DFT results

[rev-vdW-DF2] clean Si(001)-(2×1) surface, band of the wag of PH2 bonded to Si (one mode per cell) at the reacting site after the step PH3(g) → PH2* + H* (at the two atoms of one dimer (bare Si and bare Ge)), cell area 2.4 nm² (remark: not checked against measurements; the product may have lower forms): infrared intensity (per cell, field normal to the surface) = 2.1 km/mol
[r2SCAN+rVV10] vacuum-separated Hf0.5Zr0.5O2 (101) slab containing 8 cation planes and constructed from the non-centrosymmetric orthorhombic structure (space group Pca2_1), polar axis c, Hf and Zr in alternate planes, at -3% biaxial strain, with 1 × (OH⁻ added on the positive face and H⁺ added on the negative face) per 35 Å² cell (remark: not checked against measurements): mean cation Bader charge in cation layer 1 (counted from the polarization's positive face) = 2.60 e, mean cation Bader charge in cation layer 2 (counted from the polarization's positive face) = 2.64 e, mean cation Bader charge in cation layer 3 (counted from the polarization's positive face) = 2.66 e, mean cation Bader charge in cation layer 4 (counted from the polarization's positive face) = 2.66 e, mean cation Bader charge in cation layer 5 (counted from the polarization's positive face) = 2.66 e, mean cation Bader charge in cation layer 6 (counted from the polarization's positive face) = 2.66 e
[r2SCAN+rVV10] ethanol adsorbed on clean W(110), molecularly adsorbed at 0.88 per nm²: net Bader charge on the adsorbate = 0.00 e, work function change on adsorption = -1.01 eV
[B2GP-PLYP-D3(BJ)//ωB97X-D3(BJ)] dissociation of TiOCl into TiO and Cl in the gas phase (remark: not checked against measurements): bond dissociation energy at 0 K = 4.58 eV